Task: estimate the r2SCAN result for L21 ZnNi₂Ge.
Answer: ω_max 248 cm-1, mean vibrational frequency 154 cm-1, Debye temperature from the mean phonon frequency 296 K, largest frequency gap in the phonon band structure 0 cm-1, ZPE 28.7 meV per atom and specific isochoric heat capacity cv at T = 298 K 0.371 J g⁻¹ K⁻¹

Q: What does r2SCAN+U give for CoYF₆ (C2, No. 5)?
A: The ω_max is 619 cm-1 and the highest LO phonon frequency at Γ is 619 cm-1.